r2SCAN run on TiNb2B4 (Immm) finished: ε_2 at 0.5 eV excluding the intraband (Drude) term = 51, ε_2 at 0.75 eV excluding the intraband (Drude) term = 44, ε_2 at 1 eV excluding the intraband (Drude) term = 39, ε_2 at 1.25 eV excluding the intraband (Drude) term = 30, ε_2 at 1.5 eV excluding the intraband (Drude) term = 26, ε_2 at 2 eV excluding the intraband (Drude) term = 22
r2SCAN run on La2NiPaS5 (Cmc21, no. 36) finished: mean net atomic charge of La from Bader analysis = 1.85 e, mean net atomic charge of Ni from Bader analysis = 0.23 e, mean net atomic charge of Pa from Bader analysis = 2.07 e, mean net atomic charge of S from Bader analysis = -1.20 e
r2SCAN run on EuPdZn (Pnma) finished: d ln M/d ln V = 0.00, incompressibility K = 68.1 GPa
r2SCAN run on MgHfPd4Zn2 (P4/mmm, no. 123) finished: shortest Mg–Pd bond length = 2.70 Å, shortest Pd–Zn bond length = 2.70 Å, shortest Hf–Pd bond length = 2.73 Å
r2SCAN+U+rVV10 run on InV(BF4)F2 (P1, no. 1) finished: elastic constant C45 = 0.7 GPa, elastic constant C46 = 0.0 GPa, elastic constant C56 = 5.2 GPa
r2SCAN run on Hf5TiIn4 (P4/mmm, no. 123) finished: lightness in the CIE L*a*b* color space = 75, CIELAB a* (+ red, − green) = -1, yellowness (b*) = 2, C* value in CIELAB color space = 2
r2SCAN+rVV10 run on C5H11Cl2NO2PtS (P1, no. 1) finished: shortest H–O bond length = 1.01 Å, shortest N–H bond length = 1.02 Å, shortest H–C bond length = 1.09 Å, shortest C–O bond length = 1.23 Å, shortest C–S bond length = 1.80 Å, shortest N–Pt bond length = 2.04 Å
r2SCAN+SOC run on PbBi2Se4 (R-3m, no. 166) finished: r2SCAN gap with SOC = 0.11 eV; vs experimental value: band gap 0.32 eV